[HSE06] NiHfO₃ (space group R3c): theoretical Eg = 5.20 eV
[r2SCAN] YScSi₂O₇ (space group C2), ε_biax = +1.5% in the (001) plane: theoretical lowest direct band-gap energy E_dir = 5.211 eV